Simulation summary

| Formula | Space group | System | Theory | Remark | Highest zone-center phonon frequency [cm-1] |
|---|---|---|---|---|---|
| Ti3Pt4 | I4/mmm | - | GGA-PBEsol | without LO-TO splitting | 272 |
| SrCa2MoN4 | No. 31 | - | PET-MAD-S 1.6 (machine-learned potential) | without LO-TO splitting | 843 |
| Ti3Co3Cu4 | No. 156 | - | PET-OMat-S (machine-learned potential) | without LO-TO splitting | 275 |
| BaMg2Ag3 | No. 123 | - | PET-OMat-S (machine-learned potential) | without LO-TO splitting | 217 |
| Zr3Pt4Sb4 | No. 121 | - | r²SCAN+D3(BJ) | without LO-TO splitting | 238 |
| BaAg2ZnSi | Imm2 | - | GGA-PBEsol | without LO-TO splitting | 215 |
| C51H33Cl3O4S4 | P1 | at 2 GPa | rVV10 | without LO-TO splitting | 3174 |
| CsKZnPb | No. 40 | - | GGA-PBEsol | without LO-TO splitting | 206 |
| Ba3Ag2Bi4 | No. 12 | - | HSE | without LO-TO splitting | 138 |
| PbZnSSe | Cm | - | MACE-MPA-0 (machine-learned potential) | without LO-TO splitting | 282 |
| Co2PtNi | No. 51 | - | MACE-MPA-0 (machine-learned potential) | without LO-TO splitting | 231 |
| NaAlSiSe4 | No. 82 | - | GGA-PBEsol | without LO-TO splitting | 429 |
| HfTaSi4C6 | No. 8 | - | MACE-MPA-0 (machine-learned potential) | without LO-TO splitting | 599 |
| Pd6InGe | No. 69 | - | SevenNet-0 (machine-learned potential) | without LO-TO splitting | 169 |
| C10H10Cl2ZnN6O2 | No. 2 | - | rVV10 | without LO-TO splitting | 3446 |
| NiAs-type TiSb | - | - | HSE | without LO-TO splitting | 249 |
| Ca2SrCuO4 | No. 65 | - | SevenNet-l3i5 (machine-learned potential) | without LO-TO splitting | 723 |
| Rb2PbSe2O8 | No. 166 | - | SevenNet-l3i5 (machine-learned potential) | without LO-TO splitting | 853 |
| PtCu6 | No. 148 | - | PET-OMat-S (machine-learned potential) | without LO-TO splitting | 222 |
| C10H4Cl5NO2S | No. 2 | -3% uniaxial strain along [001] | r²SCAN+D3(BJ) | without LO-TO splitting | 3206 |
| Sc3Zr2Co2 | No. 12 | - | MACE-MPA-0 (machine-learned potential) | without LO-TO splitting | 193 |
| Mn2Co4AlSn | R-3m | - | PET-OMat-S (machine-learned potential) | without LO-TO splitting | 338 |
| DyPdAl2 | No. 63 | - | MACE-MPA-0 (machine-learned potential) | without LO-TO splitting | 322 |
| HfSn2PtS8 | No. 12 | - | PET-OMAD-S (machine-learned potential) | without LO-TO splitting | 329 |
| Hg6TeS5 | No. 157 | - | r²SCAN | without LO-TO splitting | 272 |
| IrNi3Au6Al2 | No. 156 | - | PET-OMat-S (machine-learned potential) | without LO-TO splitting | 318 |
| Cu7Au | P-6m2 | - | GFN1-xTB (tight binding) | without LO-TO splitting | 152 |
| RuCuZn2 | No. 123 | - | PET-OMAD-S (machine-learned potential) | without LO-TO splitting | 264 |
| ZrHf2S | No. 63 | - | PET-OMat-S (machine-learned potential) | without LO-TO splitting | 290 |
| C22F14 | No. 12 | at 4 GPa | HSE06+D3 | without LO-TO splitting | 2380 |
| Ta3Ni4 | I4/mmm | - | MACE-MPA-0 (machine-learned potential) | without LO-TO splitting | 187 |
| Gd3MgCd12 | No. 187 | - | PET-OMat-S (machine-learned potential) | without LO-TO splitting | 152 |